Calculated properties

PET-OMat-S (machine-learned potential) predicts that CsRbSnI6 in F-43m has a longitudinal acoustic velocity (polycrystalline average) of 1.870 km s⁻¹, an aggregate shear-wave velocity VS of 0.964 km s⁻¹ and a Debye temperature from elastic constants of 88.59 K.